TASK predicts that a near-interface Si dangling bond with two C and one N back-bonds at nitrided SiO2 on 4H-SiC(11-20) (0.7 Å from interface 2, 4H-SiC side) (remark: one site in one model; the same calculation in HSE06 failed its lab check) has a trap energy ET − EV for the +1/0 transition, with EV of 4H-SiC of 1.07 eV and a trap energy ET − EV for the 0/-1 transition, with EV of 4H-SiC of 2.63 eV.